Calculated properties

At the r2SCAN level, ordered Hf0.25Zr0.75C [Pm-3m] (uniaxially strained by +2% along [111], zero transverse strain) shows an average nearest-neighbour interatomic distance of 2.362 Å, a shortest Hf–X distance (X in the first shell) of 2.362 Å and a maximum first-shell bond length around hafnium of 2.362 Å.

At the PBEsol level, LuF3 [P-3m1] (+3% [1-100]/[11-20] shear strain) shows an average nearest-neighbour interatomic distance of 2.193 Å, a shortest Lu–X distance (X in the first shell) of 2.135 Å and a maximum first-shell bond length around lutetium of 2.310 Å.

According to PBEsol, KNaNiF4 [I4mm] (+2% uniaxial strain along [110], other dimensions held) has an average nearest-neighbour interatomic distance of 2.112 Å, a shortest Na–X distance (X in the first shell) of 2.408 Å and a maximum first-shell bond length around sodium of 2.864 Å.

At the PBEsol level, Mo4InSe8 [F-43m] (uniaxially strained by +3% along [110], zero transverse strain) shows an average nearest-neighbour interatomic distance of 2.503 Å, a shortest In–X distance (X in the first shell) of 2.557 Å and a maximum first-shell bond length around indium of 2.558 Å.

According to PBEsol, ordered SnS0.5Te0.5 [P4/mmm] (in the Pb2STe lattice) has an average nearest-neighbour interatomic distance of 3.104 Å and a ⟨d⟩ from the Sn site to its 6 NNs of 3.104 Å.

At the PBEsol level, a 2D sheet of InCr3O4Cl4 (biaxial in-plane strain ε = -0.75%) shows an average nearest-neighbour interatomic distance of 2.101 Å, a thickness excluding van der Waals radii of 5.231 Å, a shortest Cr–X distance (X in the first shell) of 1.941 Å and a maximum first-shell bond length around chromium of 2.040 Å.

At the PBEsol level, Li2TaNbO6 [C2] (uniaxially strained by +3.6% along [010], zero transverse strain) shows an average nearest-neighbour interatomic distance of 1.973 Å, a shortest Li–X distance (X in the first shell) of 2.024 Å and a maximum first-shell bond length around lithium of 2.119 Å.

At the r2SCAN level, Al2O3 [R3m] (+1.5% biaxial strain in (0001), no Poisson relaxation) shows an average nearest-neighbour interatomic distance of 1.880 Å, a shortest Al–X distance (X in the first shell) of 1.760 Å and a maximum first-shell bond length around aluminum of 2.007 Å.